Calculated properties

- HfN (P63/mmc): r2SCAN meta-GGA absorption of a small sphere in water (400 to 700 nm) 22 μm²/μm³, absorption of a small sphere in water (700 to 1350 nm) 7.3 μm²/μm³
- BaSr2Zn2Si2 (R-3m): r2SCAN+rVV10 absorption of a small sphere in water (400 to 700 nm) 20 μm²/μm³, absorption of a small sphere in water (700 to 1350 nm) 6.4 μm²/μm³
- Mn6Ni16Si7 (Fm-3m): r2SCAN meta-GGA absorption of a small sphere in water (400 to 700 nm) 16 μm²/μm³, absorption of a small sphere in water (700 to 1350 nm) 4.9 μm²/μm³
- Cu3 Pd1 Sn4 Sr2 (P-4m2, No. 115): r2SCAN meta-GGA absorption of a small sphere in water (400 to 700 nm) 26 μm²/μm³, absorption of a small sphere in water (700 to 1350 nm) 4.8 μm²/μm³
- LiZrPt (Cmcm): r2SCAN meta-GGA absorption of a small sphere in water (400 to 700 nm) 21 μm²/μm³, absorption of a small sphere in water (700 to 1350 nm) 6.0 μm²/μm³
- Pt2 Sc1 Y1 (P4/mmm, No. 123): r2SCAN meta-GGA absorption of a small sphere in water (400 to 700 nm) 31 μm²/μm³, absorption of a small sphere in water (700 to 1350 nm) 6.7 μm²/μm³
- Al1 Ru2 Sn1 (Fm-3m, No. 225): r2SCAN meta-GGA absorption of a small sphere in water (400 to 700 nm) 13 μm²/μm³, absorption of a small sphere in water (700 to 1350 nm) 13 μm²/μm³
- Au9 Ba1 Sb2 (R-3m, No. 166): r2SCAN meta-GGA absorption of a small sphere in water (400 to 700 nm) 20 μm²/μm³, absorption of a small sphere in water (700 to 1350 nm) 4.6 μm²/μm³
- Co3 Fe1 (P4/nmm, No. 129): r2SCAN meta-GGA absorption of a small sphere in water (400 to 700 nm) 15 μm²/μm³, absorption of a small sphere in water (700 to 1350 nm) 5.5 μm²/μm³
- La2 Rh2 Zn1 (P4/mbm, No. 127): r2SCAN meta-GGA absorption of a small sphere in water (400 to 700 nm) 15 μm²/μm³, absorption of a small sphere in water (700 to 1350 nm) 4.3 μm²/μm³
- GdCu2Ge2 (I4/mmm): r2SCAN meta-GGA absorption of a small sphere in water (400 to 700 nm) 16 μm²/μm³, absorption of a small sphere in water (700 to 1350 nm) 6.1 μm²/μm³
- La4 N5 Zr1 (I4, No. 79): r2SCAN meta-GGA absorption of a small sphere in water (400 to 700 nm) 6.8 μm²/μm³, absorption of a small sphere in water (700 to 1350 nm) 13 μm²/μm³
- Ni1 Sn3 Y1 (I4mm, No. 107): r2SCAN meta-GGA absorption of a small sphere in water (400 to 700 nm) 12 μm²/μm³, absorption of a small sphere in water (700 to 1350 nm) 3.2 μm²/μm³
- Ir2 Sc7 Te2 (Imm2, No. 44): r2SCAN meta-GGA absorption of a small sphere in water (400 to 700 nm) 15 μm²/μm³, absorption of a small sphere in water (700 to 1350 nm) 6.6 μm²/μm³
- Ir7 Rh2 Y3 (R-3m, No. 166): r2SCAN meta-GGA absorption of a small sphere in water (400 to 700 nm) 11 μm²/μm³, absorption of a small sphere in water (700 to 1350 nm) 3.1 μm²/μm³
- Ru3 Ta2 Ti1 (P4/mmm, No. 123): r2SCAN meta-GGA absorption of a small sphere in water (400 to 700 nm) 7.1 μm²/μm³, absorption of a small sphere in water (700 to 1350 nm) 6.0 μm²/μm³